Computed values

Formula  Space group  System  Method  Energy difference ΔE with respect to the Imma ordered configuration [meV per atom]
orthorhombic SnMgO2  Imma, #74  Imm2 atomic arrangement  PET-MAD-S 1.6 (machine-learned potential)  -1.214